First-principles data

compound & theory & remark & result \\
\hline
P42/mnm IrO2(101) on Cmc21 Al4CO4(010) & r2SCAN+rVV10 & this method failed a lab check: work of separation & work of separation W_sep 1.67 J/m^2 \\
P63/mmc Tc(0001) on Fd-3m PrPt2(111) & r2SCAN+rVV10 & - & work of separation W_sep 3.32 J/m^2; shortest interatomic distance across the interface 2.69 Å; work function difference (film minus the substrate) 0.76 eV \\
B3 BeTe (110)/cubic InP (110) interface & r2SCAN+rVV10 & - & work of separation W_sep 1.45 J/m^2; shortest interatomic distance across the interface 2.13 Å; interface dipole 0.05 eV \\
I41/amd HfSiO4(101) on P-3m1 MgO2H2(0001) & r2SCAN+rVV10 & - & work of separation W_sep 1.21 J/m^2; shortest interatomic distance across the interface 1.54 Å; interface dipole 2.63 eV \\
In (101)–Mo2B (101) (CuAl2 type) interface & r2SCAN+rVV10 & - & work of separation W_sep 2.86 J/m^2; effective work of adhesion min(W_sep, 2γ_metal) 1.03 J/m^2; Young–Dupré contact angle 0 degrees; interface spacing 1.95 Å \\
tetragonal Ta2Si (211)/B3 AlSb (110) interface & r2SCAN+rVV10 & this method failed a lab check: work of separation & work of separation W_sep 2.07 J/m^2 \\
fcc Cu (100)/tetragonal AlGaAs2 (001) [zincblende (100)] interface & r2SCAN+rVV10 & this method failed a lab check: work of separation & work of separation W_sep 1.68 J/m^2 \\
orthorhombic Cu3Sn (100)/hexagonal Cr2AlC (0001) interface & r2SCAN+rVV10 & - & work of separation W_sep 4.23 J/m^2; shortest interatomic distance across the interface 2.63 Å; work function difference (film minus the substrate) -0.03 eV \\
cubic YSe (100)/tetragonal TiSb2 (110) interface & r2SCAN+rVV10 & - & work of separation W_sep 1.35 J/m^2; shortest interatomic distance across the interface 2.97 Å; work function difference (film minus the substrate) -2.27 eV \\
cubic AlAs (110)/trigonal SrZn2As2 (10-11) interface & r2SCAN+rVV10 & - & work of separation W_sep 0.51 J/m^2; shortest interatomic distance across the interface 2.48 Å; interface dipole 1.19 eV \\
full-Heusler Co2FeAl (110)/face-centered cubic Pd (110) interface & r2SCAN+rVV10 & - & work of separation W_sep 4.45 J/m^2; shortest interatomic distance across the interface 2.45 Å; work function difference (film minus the substrate) 0.00 eV \\
cubic RhSi (110)/cubic CdS (110) interface & r2SCAN+rVV10 & this method failed a lab check: work of separation & work of separation W_sep 1.05 J/m^2 \\